Task: estimate the rev-vdW-DF2 on r2SCAN+rVV10 geometries result for the reaction Hf-O + CH3OH → Hf-OCH3 + H-O of one molecule with one Hf-O bond in HfSiO₄ (amorphous) (at one 2.19 Å bond picked as typical, with the attacked Hf bonded to 7 O, and the leaving O to 1 Si and 2 Hf at angles of 87° and 136° to the bond) (remark: the same calculation in r2SCAN+rVV10 missed its lab check on reaction energies; a learned potential made the glass; other bonds change too; the search is unsure in glasses with a metal; the attacked bond doesn't fully break).
Answer: ΔrE relative to the infinitely separated molecule and glass, negative if exoergic 0.35 eV